Simulation summary

Formula, Symmetry, Case, Functional, Result
tetragonal ordered Hf0.75Zr0.25O2, No. 111, (001)-plane biaxial strain: +1%, HSE06@PBE, calculated band gap 6.22 eV
sulvanite Cu3VS4, No. 215, -, r²SCAN+D3(BJ)-ATM, static dielectric constant 7.3